First-principles data

Te2AsPCl2 in #8; PBEsol+D3(BJ) (remark: doubtful: it includes the strain energy of another functional's geometry); ΔEf -0.3 eV/atom
Hf4Mn in #87; OFR2; average volume per atom 19 Å^3/atom
CO2 in #136, P = 1 GPa; r²SCAN+D3(BJ) (remark: doubtful: two programs disagree under rVV10); hole eff. mass (directional harmonic avg.) 2.691 m_e
CeNi2In in #225; GGA-PBEsol; average Fermi velocity 2.741 10⁵ m/s